Computed values

adsorbate-free CoSi2(111) cut to expose an intact Si-Co-Si sandwich layer, surface Co atom (bonded to 7 Si, and to Al of the adsorbate; 0.6 Å below the adsorbate-free surface's top heavy atom) beside reacted AlMe2Cl (split into CH3AlCl (on Co and Si) and CH3 (on Si)), coverage 0.91 per nm² / r2SCAN ΔSCF on r2SCAN+rVV10 geometries (remark: its lab check passed, but had no case like this; other products may be lower) / Co 2p3/2 CLS relative to the substrate component -0.02 eV / initial-state contribution to the Co 2p3/2 core-level shift relative to the substrate peak 0.05 eV / Co 2p3/2 core-level shift from the substrate line (final-state part only) -0.07 eV
adsorbate-free Co(0001), surface Co atom (bonded to 9 Co, and to 2 C and Mo of the adsorbate; 0.1 Å above the adsorbate-free surface's top heavy atom) beside reacted Mo(CO)6 (split into C5MoO5 (on Co) and CO (on Co)), coverage 1.19 per nm² / PBEsol ΔSCF on r2SCAN+rVV10 geometries (remark: its lab check passed, but had no case like this; other products may be lower; about the mean of a spin-split line) / Co 2p3/2 CLS relative to the substrate component -0.08 eV